Within HSE06 on r2SCAN geometries, an In atom (bonded to 5 O; 3.82 Å from the defect) at interstitial H (charge -1; as H on metal; nearest metals Zn at 1.6 Å, Ga at 1.9 Å, Zn at 2.7 Å, Zn at 3.0 Å and Zn at 3.6 Å) in amorphous-phase InGaZnO4 (remark: such values missed their lab check, which had only other elements; a learned potential made the glass; usually not the lowest form at this charge) is found to have a quadrupole coupling C_Q of ¹¹⁵In of 201 MHz.